First-principles data

optB88-vdW//r2SCAN+rVV10 gives MoCl5 adsorbed on a full inhibitor layer of (dimethylamino)trimethylsilane (bound by SiMe3(NMe2) → SiC5H14N* + ½ H2; 2.0 per nm²) on pristine W(110) (surface cell area 1.48 nm²) (remark: not checked against measurements; the inhibitors move aside, over an unknown barrier) an energy change on adsorption of the intact molecule (negative if bound) of -5.38 eV.